Calculated properties

[DFT-r2SCAN] SnCuLa3S7 (space group #173): formation energy from the elements = -1.79 eV/atom
[r2SCAN+U] Co4Cs3O8 (space group #81): formation energy with respect to competing phases = 48 meV per atom